Calculated properties

Formula & System & Theory & Remark & Result \\
\hline
V_O near the HfO$_{2}$/GaN(0001) interface & HfO$_{2}$/GaN interface #2 (N-polar, (000$\bar{1}$)), 2.1 Å on the amorphous HfO$_{2}$ side, bonded to 3 Hf & HISS & one site in one model; a lower structure may be missing; the same calculation in HSE06 missed its lab check & defect transition level (+2/+1) above E$_{V}$ of GaN 2.86 eV \\
Ru(cyclo[CH2CHCHCHCHCH])(C6H6) adsorbed on Al/Ru-terminated RuAl(110) & - & optB88-vdW//rev-vdW-DF2 & the same calculation in rev-vdW-DF2 missed its lab check; an adsorbate's ring lies on the surface, and has nearly left its metal & reaction energy of formation from solid ruthenium, gaseous CH$_{4}$ and gaseous H$_{2}$ 11.53 eV \\
a-In-Ga-O (cation ratio In:Ga = 1:1) & O atom (bonded to 1 In and 2 Ga; 3.40 Å from the defect) at interstitial H (charge +1; as a hydroxyl; nearest metals In at 2.5 Å, In at 2.6 Å, In at 2.7 Å, Ga at 2.8 Å and Ga at 2.8 Å) & r2SCAN & such values missed their lab check; a learned potential made the glass; includes a lasting rearrangement of the glass & ¹⁷O quadrupole coupling constant (C_Q) 4.22 MHz; electric-field-gradient (EFG) asymmetry η 0.28 \\
inward diffusive transport of oxygen at the stepped (211)-oriented Ir surface & most weakly bound O adatom at a coverage of 5.5 atoms/nm² (4 per cell), the rest remaining adsorbed, from its most stable surface site to its most stable subsurface site within 2.15 Å of the surface & rev-vdW-DF2 & not checked against measurements; the highest saddle may be that of a move along the surface; the saddle leads to a state with a displaced host atom & overall ΔE‡ (no ZPE correction) 2.15 eV \\
a-In-Ga-O (cation ratio In:Ga = 1:5) & 28 O atoms (those within 4 Å of the defect) at an O vacancy with two H 3.9 and 4.1 Å away (charge 0; as two H on metals; the missing O was bonded to 3 Ga; the metals nearest to the vacant site are Ga at 2.1 Å, Ga at 2.1 Å, Ga at 2.8 Å, Ga at 2.9 Å and Ga at 2.9 Å) & r2SCAN & not checked against measurements; a learned potential made the glass; includes a lasting rearrangement of the glass & mean initial-state ΔE$_{B}$(O 1s) relative to the same atoms with no defect -0.11 eV \\
Ga vacancy point defect near the junction of GaN(0001) and Al$_{0.5}$Ga$_{0.5}$N lattice-coherent with it in the plane & GaN (000$\bar{1}$) N-face against Al$_{0.5}$Ga$_{0.5}$N, interface 2, 1.6 Å into GaN, site bonded to 4 N & r2SCAN & one site in one model; the defect moves or rebonds away from this site; a broken-symmetry spin state; the same calculation in HSE06 missed its lab check & spacing of the (q/q−1) and (q+1/q) charge transition levels, U_eff = ε(q/q−1) − ε(q+1/q), at q = +1 0.17 eV \\
amorphous In-Ga-Zn-O (In:Ga:Zn = 4:1:1) & O atom (bonded to 2 In, 1 Ga and 1 Zn at 1.94 to 2.43 Å), quenched sample no. 5, free of defects & LAK on r2SCAN geometries & such values missed their lab check; a learned potential made the glass & ¹⁷O quadrupole coupling constant (C_Q) -2.31 MHz \\
sinoite (Si$_{2}$N$_{2}$O) & Al–Al complex ($\mathrm{Al_{Si}}$–$\mathrm{Al_{Si}}$), charge -1, spin 1/2, about C1 symmetry, nucleus: N with 2 Si at 1.68 to 1.70 Å and 1 Al at 1.82 Å, 2.85 Å from the atom with the most spin & HSE06 & - & p-orbital spin population in the atom's PAW sphere 0.026 electrons \\
α-cristobalite SiO$_{2}$(101) slab bearing 4.9 single silanols (≡Si-OH) per square nanometer of surface & those unreacted O-H bonds that were held in place (3 per cell) around the step O-H* + SiMe3Cl → O-SiMe2Cl* + CH4, cell area 1.6 nm² & finite-field PBEsol & not checked against measurements; each bond is taken as a local mode & integrated molar absorption coefficient summed over their IR stretching bands (before the step, field normal to the surface) 23 km/mol \\
reactant complex of the gas-phase silylation Cu(acac)2 + SiHCl3 → Cu(SiCl3)(acac) + Hacac & doublet; Hacac: acetylacetone (enol), acac: acetylacetonate & ωB97X-D3(BJ) & - & r(H–O) for the bond made in the reaction 2.63 angstrom; MBO(H–O) for the bond formed during the reaction 0.00 \\
F-terminated m-ZrO$_{2}$($\bar{1}$11) (18.0 F nm⁻²) & reaction Zr* + 4 F* + 2 N2H4(g) → Zr vacancy + ZrF4(N2H4)2(g) at a top Zr atom (originally bonded to 6 F; already out on the surface, 6.4 Å from its lattice site), rebuilt surface structure, A$_{cell}$ = 1.33 nm² & r2SCAN+rVV10 & not checked against measurements; the surface has many rebuilt forms, and lower ones may exist; the surface is metastable, as it has a lower form & overall energy of reaction per atom etched 0.28 eV \\
baddeleyite-type HfO$_{2}$ & substitutional Fe impurity at the Hf site ($\mathrm{Fe_{Hf}}$), charge state -2, 4 unpaired electrons & r2SCAN & - & d(Fe–O) to the closest O atom 2.02 angstrom; radial force constant of the shortest Fe–O pair 3.5 eV/Å²; separation of iron from its 2nd nearest neighbouring oxygen atom 2.06 angstrom; k$_{stretch}$(Fe–O) for the 2nd closest O atom to Fe 2.7 eV/Å²; interatomic distance r(Fe–O) to the 3rd closest O atom 2.21 angstrom; k$_{stretch}$(Fe–O) for the 3rd nearest O 0.9 eV/Å² \\
amorphous Ga-Zn oxide (Ga:Zn = 1:5) & O atom (bonded to 4 Zn; 2.97 Å from the defect) at an O vacancy holding one H (charge +1; as H on metal; the missing O was bonded to 1 Ga and 3 Zn; nearest metals Zn at 1.9 Å, Ga at 2.0 Å, Zn at 2.0 Å, Zn at 2.4 Å and Zn at 3.1 Å) & LAK on r2SCAN geometries & such values missed their lab check; a learned potential made the glass; the sign means little, as η is near 1 & ¹⁷O quadrupole coupling constant (C_Q) 1.42 MHz \\
clean Al(111) & F atom (in F4Mo; bonded to Mo, and to Al of the surface; one of 3 alike) of reacted MoF6 (split into F4Mo (on Al) and 2 × F (on Al)), adsorbate coverage of 0.91 per nm² & RPBE ΔSCF on r2SCAN+rVV10 geometries & not checked against measurements; other products may be lower & F 1s binding energy shift relative to F bonded to Mo in gas-phase MoF$_{6}$ (work function of the adsorbate-free surface added) -3.89 eV \\
clean Mo(110) & band of the rock of CH3 bonded to Al and Mo (the higher in wavenumber of 2 such; one mode per cell) at the reacting site after the step AlMe3 → AlMe2* + Me*, cell area 1.1 nm² & PBEsol & such values missed their lab check in r2SCAN+rVV10; the product may have lower forms & ω$_{harm}$ 620 cm⁻¹ \\
clean Cu(100) & surface Cu atom (bonded to 8 Cu, and to N of the adsorbate; 0.1 Å above the adsorbate-free surface's top heavy atom; one of 4 alike) beside adsorbed atomic N, adsorbate coverage of 0.99 per nm² & PBEsol ΔSCF on r2SCAN+rVV10 geometries & - & E$_{B}$(Cu 2p3/2) (E$_{F}$ = 0, calibrated to one experimental line) 932.60 eV; Cu 2p3/2 chemical shift referenced to the substrate's own Cu 2p3/2 line -0.21 eV \\
dissociation of adsorbed Si$_{2}$Cl$_{6}$ into 2 adsorbed SiCl$_{3}$ on the Si-terminated NbSi$_{2}$(10$\bar{1}$2) surface precovered with 3.9 Si per nm² & surface cell area 1.53 nm² & harmonic transition-state theory on r2SCAN+rVV10//rev-vdW-DF2 & the same calculation in rev-vdW-DF2 missed its lab check on clean surfaces' barriers; the search may have missed a lower arrangement of the layer; DFT didn't follow the whole path & log10 of the forward rate constant in s⁻¹ at 200 °C 7.2; log10 of the forward rate constant in s⁻¹ at 300 °C 8.1; log10 of the forward rate constant in s⁻¹ at 400 °C 8.7; log10 of the reaction probability per gas-surface collision at 300 °C -4.0 \\
AlH(CH$_{3}$)$_{2}$Cl adsorbed on Al/Cu-terminated θ-CuAl$_{2}$ (101) slab & - & optB88-vdW//rev-vdW-DF2 & the same calculation in rev-vdW-DF2 missed its lab check; a bond is so stretched that an adsorbate may be little more than its pieces & formation energy w.r.t. Al(s) + CH$_{4}$(g) + HCl(g) + H$_{2}$(g) -1.41 eV \\
gaseous CrF5 & name: chromium pentafluoride & G0W0@ωB97X-D3(BJ)//ωB97X-D3(BJ) & not checked against measurements & vertical ionization energy from occupied level 7 (counted from the HOMO, degenerate levels as one) 17.1 eV; vertical ionization energy from occupied level 8 (counted from the HOMO, degenerate levels as one) 17.7 eV; vertical ionization energy from occupied level 9 (counted from the HOMO, degenerate levels as one) 18.4 eV; vertical ionization energy from occupied level 10 (counted from the HOMO, degenerate levels as one) 18.4 eV; vertical ionization energy from occupied level 11 (counted from the HOMO, degenerate levels as one) 18.7 eV; vertical ionization energy from occupied level 12 (counted from the HOMO, degenerate levels as one) 18.9 eV \\
a-Ga-Zn-O (cation ratio Ga:Zn = 1:1) & O atom (bonded to 1 Ga and 2 Zn; 2.83 Å from the defect) at an O vacancy holding one H (charge +1; as H on metal; the missing O was bonded to 3 Ga; nearest metals Ga at 1.9 Å, Ga at 2.4 Å, Ga at 2.8 Å, Zn at 2.9 Å and Zn at 3.4 Å) & HSE06 on r2SCAN geometries & such values missed their lab check; a learned potential made the glass & ¹⁷O quadrupole coupling constant (C_Q) 4.74 MHz \\
unsupported (111) nanosheet comprising 6 cationic layers of orthorhombic Pca21-Hf$_{0.5}$Zr$_{0.5}$O$_{2}$ & polar axis c, Hf and Zr in alternate planes, with 1 × (OH⁻ added on the positive face and H⁺ added on the negative face), doped with 2 La for Hf and 1 O vacancy per 45 Å² cell, dopants in the outermost cation layer at the polarization's negative face & LDA on r2SCAN+rVV10 geometries & the same calculation in r2SCAN+rVV10 missed its lab check; the doped film is only metastable with the dopants in the middle & dopant segregation energy (mid-film reference, negative when segregation is favored) -1.015 eV per La \\
amorphous In-Ga-Zn oxide (In:Ga:Zn = 2:1:2) & Ga atom (bonded to 4 O at 1.83 to 1.90 Å), defect-free, quenched sample 6 & r2SCAN with semicore states & such values missed their lab check; a learned potential made the glass & ⁷¹Ga quadrupole coupling constant (C_Q) 19.9 MHz \\
monoclinic P21/c ZrO$_{2}$ co-doped with Ga (9.38%) and V (9.38%) on the cation sublattice & zero external stress, random alloy modelled by one Zr$_{26}$Ga$_{3}$V$_{3}$O$_{64}$ SQS & r2SCAN & not checked against measurements & shortest cell edge in the pseudocubic setting 5.106 angstrom; intermediate pseudocubic lattice constant 5.113 angstrom; largest of the three pseudocubic cell lengths 5.382 angstrom \\
polar orthorhombic (Pca21) Hf$_{0.5}$Zr$_{0.5}$O$_{2}$ with Si on 3.12% of the cation sites and Ce on 3.12% of the cation sites & zero external stress, random alloy modelled by one Hf$_{15}$Zr$_{15}$SiCeO$_{64}$ SQS & LDA & not checked against measurements & mean high-frequency relative permittivity 5.39 \\